TaMn4Rh (F-43m) | r2SCAN | density: 11.46 g/cm³ | mean distance to the nearest neighbour: 2.455 Å | lattice constant a: 6.634 Å | mean distance from the Rh site to its 16 nearest neighbours: 2.778 Å
ordered InAs0.25Sb0.75 (R3m) | r2SCAN | density: 5.570 g/cm³ | mean distance to the nearest neighbour: 2.763 Å | lattice constant a: 4.560 Å | lattice constant c: 44.67 Å | mean distance from the In site to its 4 nearest neighbours: 2.793 Å
Lu2Ni2Ga (Immm) | PBEsol | density: 10.53 g/cm³ | mean distance to the nearest neighbour: 2.563 Å | lattice constant a: 4.074 Å | lattice constant b: 5.206 Å | lattice constant c: 7.983 Å | mean distance from the Lu site to its 15 nearest neighbours: 3.077 Å
ordered In0.4Al0.6P (Imm2) | r2SCAN | density: 3.445 g/cm³ | mean distance to the nearest neighbour: 2.404 Å | lattice constant a: 3.986 Å | lattice constant b: 19.94 Å | lattice constant c: 5.646 Å | mean distance from the P site to its 4 nearest neighbours: 2.445 Å
MgZnSn2As4 (I-4) | r2SCAN | density: 4.917 g/cm³ | mean distance to the nearest neighbour: 2.532 Å | lattice constant a: 5.965 Å | lattice constant c: 11.90 Å | mean distance from the Zn site to its 4 nearest neighbours: 2.482 Å
W (Pm-3n), +1.2% biaxial strain in the (110) plane | r2SCAN | density: 18.67 g/cm³ | mean distance to the nearest neighbour: 2.604 Å | shortest distance from W to its first shell of neighbours: 2.529 Å | longest distance from W to its first shell of neighbours: 3.133 Å | strain normal to the (110) plane: -1.022 %; vs experiment: unstrained W (β (A15, Cr3Si type), Pm-3n): density 19.1 g/cm³ (pycnometric)
MnPt5 (P4/mmm) | r2SCAN (remark: not the ground state) | density: 18.83 g/cm³ | mean distance to the nearest neighbour: 2.744 Å | lattice constant a: 2.786 Å | lattice constant c: 11.71 Å | mean distance from the Pt site to its 12 nearest neighbours: 2.786 Å
Zr2AuAs4 (P-4m2) | r2SCAN | density: 8.213 g/cm³ | mean distance to the nearest neighbour: 2.675 Å | lattice constant a: 3.770 Å | lattice constant c: 9.662 Å | mean distance from the Au site to its 4 nearest neighbours: 2.586 Å